Calculated properties

[TASK on r2SCAN geometries] InGaZnO4 (R3m) doped with silicon to 7.7×10²⁰ atoms/cm³ (6.25% of the gallium sites), non-SOC calculation, crystal with distinct Ga and Zn layers, ordered array of charge-neutral dopants, undoped lattice constants from r2SCAN (remark: not checked against measurements): Fermi level above the conduction band edge (undoped host with as many electrons in jellium) = 0.925 eV
[r2SCAN meta-GGA] SnO2 (P42/mnm) with Sb on 4.17% of the Sn sites (1.1×10²¹ cm⁻³), periodic array of neutral dopants, at the undoped r2SCAN lattice, no spin-orbit coupling (remark: not checked against measurements): Fermi level above the conduction band edge (undoped host with as many electrons in rigid bands) = 1.293 eV, density of states at the Fermi level (undoped host with as many electrons in rigid bands) = 1.8e+21 per eV per cm³
[LAK on r2SCAN geometries] bulk SiGe (F-43m) in which 3.7% of the silicon sites are occupied by phosphorus (impurity density 8.7×10²⁰ cm⁻³), atomically ordered alloy, neutral dopants on a regular lattice, r2SCAN cell of the dopant-free crystal, SOC off (remark: not checked against measurements): Fermi level above the conduction band edge (undoped host with as many electrons in rigid bands) = 0.252 eV, density of states at the Fermi level (undoped host with as many electrons in rigid bands) = 5.5e+21 per eV per cm³
[HSE06 on r2SCAN geometries] InGaZnO4 (R3m) with Zr on 11.1% of the Zn sites (1.4×10²¹ cm⁻³), crystal with Ga and Zn in separate layers, periodic array of neutral dopants, at the undoped r2SCAN lattice, no spin-orbit coupling (remark: not checked against measurements): Fermi level above the conduction band edge (undoped host with as many electrons in jellium) = 2.001 eV
[r2SCAN meta-GGA] As-doped 3C-SiC (F-43m) with 3.12% of the Si sites substituted (1.5×10²¹ cm⁻³), neutral dopants in a periodic supercell, undoped r2SCAN lattice parameters, without SOC (remark: not checked against measurements): Fermi level above the conduction band edge = 0.632 eV
[TASK on r2SCAN geometries] N-doped 3C-SiC (F-43m) with 3.12% of the C sites substituted (1.5×10²¹ cm⁻³), neutral dopants in a periodic supercell, undoped r2SCAN lattice parameters, without SOC (remark: not checked against measurements): Fermi level above the conduction band edge (undoped host with as many electrons in jellium) = 0.691 eV
[HSE06 on r2SCAN geometries] Sb-doped InGaZnO4 (R3m, 25% of Zn sites substituted, 3.1×10²¹ cm⁻³), crystal with separate Ga and Zn layers, neutral dopants in a periodic supercell, undoped r2SCAN lattice parameters, C_s site symmetry, without SOC (remark: not checked against measurements; the Fermi level is uncertain): Fermi level above the conduction band edge = 1.210 eV
[r2SCAN meta-GGA] Si3Ge (P-4m2) doped with arsenic to 2.5×10²⁰ cm⁻³ (0.694% of the silicon sites), ordered alloy, periodic array of neutral dopants, site beside 2 Si and 2 Ge, at the undoped r2SCAN lattice, site symmetry mm2, no spin-orbit coupling (remark: not checked against measurements; another form is close in energy, and other methods may prefer it): Fermi level above the conduction band edge (undoped host with as many electrons in rigid bands) = 0.253 eV, density of states at the Fermi level (undoped host with as many electrons in rigid bands) = 2.5e+21 per eV per cm³
[LAK on r2SCAN geometries] bulk InP (F-43m) in which 1.56% of the phosphorus sites are occupied by selenium (impurity density 3.1×10²⁰ cm⁻³), neutral dopants in a periodic supercell, lattice constants fixed at the undoped r2SCAN+rVV10 values, without SOC (remark: not checked against measurements; the sampled k-points may miss some valleys): Fermi level above the conduction band edge = 0.741 eV
[TASK on r2SCAN geometries] InGaZnO4 (R3m) with Hf on 6.25% of the Ga sites (7.7×10²⁰ cm⁻³), crystal with Ga and Zn in separate layers, periodic array of neutral dopants, at the undoped r2SCAN lattice, no spin-orbit coupling (remark: not checked against measurements): Fermi level above the conduction band edge = 0.903 eV
[HSE06 on r2SCAN geometries] GaAs (F-43m) with S on 3.7% of the As sites (8.1×10²⁰ cm⁻³), periodic array of neutral dopants, at the undoped r2SCAN lattice, no spin-orbit coupling (remark: not checked against measurements): Fermi level above the conduction band edge (undoped host with as many electrons in rigid bands) = 0.765 eV, density of states at the Fermi level (undoped host with as many electrons in rigid bands) = 5.6e+21 per eV per cm³
[TASK on r2SCAN geometries] Si-doped InGaZnO4 (R3m, 25% of Ga sites substituted, 3.1×10²¹ cm⁻³), non-SOC calculation, crystal with distinct Ga and Zn layers, ordered array of charge-neutral dopants, undoped lattice constants from r2SCAN (remark: not checked against measurements): Fermi level above the conduction band edge (undoped host with as many electrons in jellium) = 1.933 eV
[HSE06 on r2SCAN geometries] Br-doped SnO2 (P42/mnm, 2.08% of O sites substituted, 1.1×10²¹ cm⁻³), periodic array of neutral dopants, at the undoped r2SCAN lattice, site symmetry m, no spin-orbit coupling (remark: not checked against measurements; another form is close in energy, and other methods may prefer it): Fermi level above the conduction band edge (undoped host with as many electrons in rigid bands) = 1.317 eV, density of states at the Fermi level (undoped host with as many electrons in rigid bands) = 1.7e+21 per eV per cm³
[LAK on r2SCAN geometries] As-doped 3C-SiC (F-43m) with 6.25% of the Si sites substituted (3.0×10²¹ cm⁻³), neutral dopants in a periodic supercell, undoped r2SCAN lattice parameters, without SOC (remark: not checked against measurements): Fermi level above the conduction band edge (undoped host with as many electrons in rigid bands) = 0.940 eV, density of states at the Fermi level (undoped host with as many electrons in rigid bands) = 5.6e+21 per eV per cm³
[r2SCAN meta-GGA] silicon (space group Fd-3m) substitutionally doped with arsenic to 7.7×10²⁰ atoms/cm³ (1.56 atomic percent), neutral dopants in a periodic supercell, undoped r2SCAN lattice parameters, without SOC (remark: not checked against measurements): Fermi level above the conduction band edge (undoped host with as many electrons in jellium) = 0.237 eV
[LAK on r2SCAN geometries] Si3Ge (P-4m2) with As on 1.56% of the Ge sites (1.9×10²⁰ cm⁻³), ordered alloy, periodic array of neutral dopants, at the undoped r2SCAN lattice, no spin-orbit coupling (remark: not checked against measurements): Fermi level above the conduction band edge (undoped host with as many electrons in rigid bands) = 0.202 eV, density of states at the Fermi level (undoped host with as many electrons in rigid bands) = 2.4e+21 per eV per cm³
[LAK on r2SCAN geometries] InAs (F-43m) with Sn on 3.7% of the In sites (6.6×10²⁰ cm⁻³), periodic array of neutral dopants, at the undoped r2SCAN+rVV10 lattice, no spin-orbit coupling (remark: not checked against measurements): Fermi level above the conduction band edge (undoped host with as many electrons in rigid bands) = 1.214 eV, density of states at the Fermi level (undoped host with as many electrons in rigid bands) = 3.6e+21 per eV per cm³
[LAK on r2SCAN geometries] bulk SiGe (F-43m) in which 3.12% of the germanium sites are occupied by bismuth (impurity density 7.3×10²⁰ cm⁻³), atomically ordered alloy, neutral dopants on a regular lattice, r2SCAN cell of the dopant-free crystal, SOC off (remark: not checked against measurements): Fermi level above the conduction band edge (undoped host with as many electrons in jellium) = 0.226 eV
[TASK on r2SCAN geometries] hexagonal SiC (4H, P6₃mc) with 1.3×10²¹ Bi atoms/cm³ occupying 2.78% of the C positions, periodic neutral impurity centers of 3m symmetry, hexagonal site with a first shell of 4 Si, pristine r2SCAN lattice vectors, non-SOC calculation (remark: not checked against measurements; another form is close in energy, and other methods may prefer it): Fermi level above the conduction band edge (undoped host with as many electrons in rigid bands) = 0.431 eV, density of states at the Fermi level (undoped host with as many electrons in rigid bands) = 7.2e+21 per eV per cm³
[HSE06 on r2SCAN geometries] bulk GaAs (F-43m) in which 3.12% of the arsenic sites are occupied by selenium (impurity density 6.9×10²⁰ cm⁻³), neutral dopants in a periodic supercell, undoped r2SCAN lattice parameters, without SOC (remark: not checked against measurements): Fermi level above the conduction band edge (undoped host with as many electrons in rigid bands) = 0.740 eV, density of states at the Fermi level (undoped host with as many electrons in rigid bands) = 4.4e+21 per eV per cm³
[HSE06 on r2SCAN geometries] InGaZnO4 (R3m) with Nb on 25% of the Ga sites (3.1×10²¹ cm⁻³), crystal with Ga and Zn in separate layers, periodic array of neutral dopants, at the undoped r2SCAN lattice, site symmetry m, no spin-orbit coupling (remark: not checked against measurements; another form is close in energy, and other methods may prefer it): Fermi level above the conduction band edge (undoped host with as many electrons in jellium) = 2.116 eV
[HSE06 on r2SCAN geometries] Zn-site-doped ZnO (P63mc, [Sc]/([Sc]+[Zn]) = 6.25%, N_Sc = 2.6×10²¹ cm⁻³), neutral dopants in a periodic supercell, undoped r2SCAN lattice parameters, without SOC (remark: not checked against measurements): Fermi level above the conduction band edge (undoped host with as many electrons in jellium) = 1.854 eV
[r2SCAN meta-GGA] ZnO (P63mc) with Si on 1.39% of the Zn sites (5.9×10²⁰ cm⁻³), periodic array of neutral dopants, at the undoped r2SCAN lattice, no spin-orbit coupling (remark: not checked against measurements): Fermi level above the conduction band edge (undoped host with as many electrons in jellium) = 1.222 eV
[LAK on r2SCAN geometries] ZnO:Zr (P6₃mc) with [Zr] = 5.9×10²⁰ cm⁻³ (1.39% of Zn sites), neutral dopants in a periodic supercell, undoped r2SCAN lattice parameters, without SOC (remark: not checked against measurements): Fermi level above the conduction band edge = 1.168 eV
[LAK on r2SCAN geometries] InGaZnO4 (R3m) with H on 6.25% of the O sites (3.1×10²¹ cm⁻³), crystal with Ga and Zn in separate layers, periodic array of neutral dopants, site beside 1 Ga and 3 Zn, at the undoped r2SCAN lattice, no spin-orbit coupling (remark: not checked against measurements; the Fermi level is uncertain): Fermi level above the conduction band edge = 1.415 eV
[r2SCAN meta-GGA] beta-Ga2O3 (C2/m) containing 3.2×10²¹ zirconium atoms per cubic centimeter in place of 8.33% of its gallium atoms, uncharged dopants in a regular array, each next to 6 oxygen atoms, r2SCAN lattice as before doping, SOC ignored (remark: not checked against measurements): Fermi level above the conduction band edge (undoped host with as many electrons in rigid bands) = 1.895 eV, density of states at the Fermi level (undoped host with as many electrons in rigid bands) = 3.6e+21 per eV per cm³
[HSE06 on r2SCAN geometries] Si (Fd-3m) with Sb on 3.12% of the Si sites (1.5×10²¹ cm⁻³), periodic array of neutral dopants, at the undoped r2SCAN lattice, no spin-orbit coupling (remark: not checked against measurements): Fermi level above the conduction band edge (undoped host with as many electrons in rigid bands) = 0.358 eV, density of states at the Fermi level (undoped host with as many electrons in rigid bands) = 7.6e+21 per eV per cm³
[TASK on r2SCAN geometries] 3C-SiC (F-43m) with Sb on 3.7% of the C sites (1.8×10²¹ cm⁻³), periodic array of neutral dopants, at the undoped r2SCAN lattice, no spin-orbit coupling (remark: not checked against measurements): Fermi level above the conduction band edge = 0.679 eV
[TASK on r2SCAN geometries] bulk GaAs (F-43m) in which 3.12% of the arsenic sites are occupied by sulfur (impurity density 6.9×10²⁰ cm⁻³), neutral dopants in a periodic supercell, undoped r2SCAN lattice parameters, without SOC (remark: not checked against measurements): Fermi level above the conduction band edge (undoped host with as many electrons in rigid bands) = 0.656 eV, density of states at the Fermi level (undoped host with as many electrons in rigid bands) = 3.4e+21 per eV per cm³
[HSE06 on r2SCAN geometries] Si-doped InGaZnO4 (R3m, 25% of Zn sites substituted, 3.1×10²¹ cm⁻³), non-SOC calculation, crystal with distinct Ga and Zn layers, ordered array of charge-neutral dopants, undoped lattice constants from r2SCAN (remark: not checked against measurements): Fermi level above the conduction band edge (undoped host with as many electrons in rigid bands) = 2.748 eV, density of states at the Fermi level (undoped host with as many electrons in rigid bands) = 5.3e+21 per eV per cm³
[LAK on r2SCAN geometries] InGaZnO4 (R3m) doped with hafnium to 7.7×10²⁰ atoms/cm³ (6.25% of the zinc sites), non-SOC calculation, crystal with distinct Ga and Zn layers, ordered array of charge-neutral dopants, undoped lattice constants from r2SCAN (remark: not checked against measurements): Fermi level above the conduction band edge = 1.373 eV
[HSE06 on r2SCAN geometries] P-doped 3C-SiC (F-43m) with 3.7% of the C sites substituted (1.8×10²¹ cm⁻³), neutral dopants in a periodic supercell, undoped r2SCAN lattice parameters, without SOC (remark: not checked against measurements): Fermi level above the conduction band edge (undoped host with as many electrons in rigid bands) = 0.728 eV, density of states at the Fermi level (undoped host with as many electrons in rigid bands) = 4.2e+21 per eV per cm³